Simulation summary

Formula	Space group	Case	Functional	Result
hexagonal NaBC	P-6m2	-	DFT-PBEsol	hole mass (harmonic mean over directions) 0.360 m_e; shear modulus (Hill average) 111.0 GPa; Young's modulus (Hill average) 263.3 GPa; elastic constant C11 496.8 GPa; elastic constant C12 74.94 GPa
trigonal Al3Pt	P-3m1	lattice parameters set to CuAl3 values	DFT-r2SCAN	mean distance to the nearest neighbour 2.665 Å; mean distance from the Pt site to its 12 nearest neighbours 2.703 Å
cubic Cu4NbIn	F-43m	-	DFT-PBEsol	lowest optical phonon at the zone centre (negative if imaginary) 90.29 cm⁻¹
tetragonal GaCu3Sr	I4mm	-	DFT-PBEsol	lowest optical phonon at the zone centre (negative if imaginary) 30.05 cm⁻¹
C54 Al2Ru	-	uniaxial strain ∥ [010]: +0.75%	DFT-PBEsol	lowest optical phonon at the zone centre (negative if imaginary) 133.8 cm⁻¹
trigonal Ti2Nb2TaN5	P3m1	-	DFT-HSE06	density of states within about 0.2 eV of the Fermi level 0.352 states/eV per atom
rhombohedral SnCuAu2	R3m	biaxially strained by -1.5% in the (10-10) plane	DFT-r2SCAN	volume 18.9 Å³ per atom
orthorhombic Cd4ZnSSe4	Imm2	+4.5% shear deformation between [100] and [010]	DFT-HSE06	lowest optical phonon at the zone centre (negative if imaginary) 36.65 cm⁻¹